Simulation summary

CHCHCHCC on η2-CuAl(001), Al/Cu termination, axes chosen so that b < c < a by optB88-vdW//rev-vdW-DF2 (remark: the same calculation in rev-vdW-DF2 missed its lab check; the surface itself rearranges) → formation energy (reference species: CH4(g), H2(g)) 6.66 eV
NiCp adsorbed on Al-terminated NiAl(100) by optB88-vdW//rev-vdW-DF2 (remark: the same calculation in rev-vdW-DF2 missed its lab check) → formation energy relative to Ni(s), CH4(g) and H2(g) 3.52 eV
SiH3SiH2 on Si-precovered Ir(211) (3.7 Si/nm²), 1.09 nm² surface supercell by rev-vdW-DF2 (remark: this method missed its lab check on clean surfaces; a pose with a barely broken bond is lower; an adsorbed state may be short-lived) → formation energy (reference species: SiH4(g), H2(g)) -0.77 eV
interstitial C near SiO2 on the (0001)/(000-1) faces of 4H-SiC, model 3, 5.0 Å into the amorphous SiO2 from interface 2, the C face, (000-1), of 4H-SiC against SiO2, bonded to 1 O + 1 Si at charge +2, bonded to 1 O + 2 Si at charge -2, Fermi level at the VBM of 4H-SiC, against graphite by HSE06 (remark: one site in one model; includes a wider rearrangement of the stack; not converged with the cell's size; not checked against measurements) → ΔHf (q = +2) 3.70 eV